Compound & Case & Functional & Remark & Result \\
\hline
a-InGaZnO$_4$ (cooling rate 3 K/ps) & nearest metal to an H on metal at an O vacancy holding one H (charge -1; with two electrons trapped on metals) & r²SCAN ΔSCF & not checked against measurements; a learned potential made the glass; some sites may ionize in a larger cell; some sites include a lasting rearrangement of the glass; most sites are probably less stable than at charge +1 & 1σ scatter in ΔE$_B$(Zn 2p) over 14 sites where the atom is Zn 0.19 eV \\
amorphous indium-zinc oxide (5:1 In:Zn) & metal atom (of those within 4 Å) whose 1s level changes most at an O vacancy (charge +2) & LAK ΔSCF on r²SCAN geometries & not checked against measurements; a learned potential made the glass; some sites include a lasting rearrangement of the glass & 1σ scatter in ΔE$_B$(Zn 2p) over 6 sites where the atom is Zn 0.22 eV \\
amorphous indium-zinc oxide (1:2 In:Zn) & nearest metal to an H on metal at an O vacancy holding one H (charge +1) & HSE06 ΔSCF on r²SCAN geometries & not checked against measurements; a learned potential made the glass; some sites include a lasting rearrangement of the glass & 1σ scatter in ΔE$_B$(Zn 2p) over 18 sites where the atom is Zn 0.20 eV \\